Calculated properties

With PBEsol, we obtain for NaZnN [F-43m] a cell volume per atom of 12.2 Å3/atom.